Simulation summary

crystal & symmetry & system & method & remark & result \\
\hline
AlN & P63mc & ordered alloy with O on 1 of 8 N sites, wurtzite structure, neutral Al8N7O cell of symmetry P1, in tension along [0001], other stresses relaxed & r2SCAN & the cell distorts with no load, and only one orientation of that was followed; a metastable form, as the cell has a lower one with no load & volume change at 1% tensile strain 0.6 %; volume change at 2.5% tensile strain 1.6 %; volume change at 5% tensile strain 3.2 %; volume change at 7.5% tensile strain 5.1 %; volume change at 10% tensile strain 7.1 %; volume change at 12.5% tensile strain 9.2 % \\
anatase TiO$_{2}$ co-doped with 1 In and 1 Ta on Ti sites per 16 formula units & - & most favorable arrangement found, cell and ions relaxed, space group Pm, axes referred to ideal anatase, a ≤ b & PBEsol & not checked against measurements; functionals disagree on whether it's polar; the cell is polar, so this may be a frozen ferroelectric's response; includes local shifts around the defects & point-charge polarization with formal ionic charges 1.2 μC/cm² \\
alpha-bismuth(III) telluride & - & La$_{\mathrm{Bi}}$ center & r2SCAN+rVV10 with HSE06 band edges & this method missed its lab check & only stable charge state 0.00 e \\
C on O's site with added H near the interface of amorphous HfO2 on amorphous InGaZn4O7 & - & 6.2 Å into the amorphous InGaZn4O7 from interface 1 & TASK & one site in one model; shallow levels aren't counted; includes a wider rearrangement of the stack & stable charge q between the valence and conduction band edges of a-InGaZn$_{4}$O$_{7}$ 7 e \\